Computed values

gas-phase dissociative ionization e⁻ + Se(NMe2) → Se + NMe2⁺ (rearranged) + 2 e⁻
functional: B2GP-PLYP-D3(BJ)//ωB97X-D3(BJ)
remark: not checked against measurements
thermochemical threshold energy at 0 K: 8.22 eV

gas-phase dissociative electron attachment e⁻ + VCp(OH) → V(OH) + Cp⁻
functional: CCSD(T)//ωB97X-D3(BJ)
remark: not checked against measurements
thermochemical threshold energy at 0 K: 3.09 eV

electron-attachment-induced cleavage of vapor-phase CHF2CF2CHF2 into neutral CHF2CFCHF2 and the atomic fluorine anion, parent molecule: 1,1,2,2,3,3-hexafluoropropane
functional: CCSD(T)//ωB97X-D3(BJ)
remark: not checked against measurements
thermochemical threshold energy at 0 K: 1.71 eV

the gas-phase dissociative ionization e⁻ + Zr(OMe)3(SMe) → Zr(OMe)3 + SMe⁺ (rearranged) + 2 e⁻
functional: r2SCAN-D4//ωB97X-D3(BJ)
remark: not checked against measurements
thermochemical threshold energy at 0 K: 11.53 eV

gas-phase dissociative ionization e⁻ + W(NtBu)(NMe2) → W(NtBu) + NMe2⁺ (rearranged) + 2 e⁻
functional: r2SCAN-D4//ωB97X-D3(BJ)
remark: not checked against measurements; a ground state's spin is unsure
thermochemical threshold energy at 0 K: 9.65 eV

gas-phase EI fragmentation pathway WF4Cl2 + e⁻ → WF4Cl + Cl⁺ + 2e⁻
functional: CCSD(T)//ωB97X-D3(BJ)
remark: not checked against measurements; some of this molecule's thresholds have a large triples correction
thermochemical threshold energy at 0 K: 15.77 eV

gas-phase ion-pair formation e⁻ + CoCp(C2Me2)(CO) → CoCp(C2Me2)⁻ + CO⁺ + e⁻, C2Me2: 2-butyne
functional: ωB97M-V//ωB97X-D3(BJ)
remark: not checked against measurements; the double hybrid and the other functionals disagree
thermochemical threshold energy at 0 K: 14.15 eV

the gas-phase dissociative electron attachment e⁻ + Pd(OH)(hfac) → Pd(OH) + hfac⁻, hfac: hexafluoroacetylacetonato
functional: r2SCAN-D4//ωB97X-D3(BJ)
remark: not checked against measurements
thermochemical threshold energy at 0 K: -0.63 eV

the gas-phase dissociative ionization e⁻ + Zr(NMe2) → Zr + NMe2⁺ (rearranged) + 2 e⁻
functional: B2GP-PLYP-D3(BJ)//ωB97X-D3(BJ)
remark: not checked against measurements; a ground state's spin is unsure; an atom's spin-orbit lowering may be too small
thermochemical threshold energy at 0 K: 9.27 eV

gas-phase dissociative ionization e⁻ + MgCpPh → MgPh⁺ + Cp + 2 e⁻
functional: r2SCAN-D4//ωB97X-D3(BJ)
remark: not checked against measurements
thermochemical threshold energy at 0 K: 10.13 eV

the gas-phase dissociative ionization e⁻ + Sc(iPr)Cl2 → Sc(iPr)Cl⁺ + Cl + 2 e⁻
functional: ωB97M-V//ωB97X-D3(BJ)
remark: not checked against measurements
thermochemical threshold energy at 0 K: 11.15 eV

the gas-phase dissociative electron attachment e⁻ + S(NHMe)(NEtMe) → S(NHMe)⁻ + NEtMe
functional: ωB97M-V//ωB97X-D3(BJ)
remark: not checked against measurements
thermochemical threshold energy at 0 K: 1.02 eV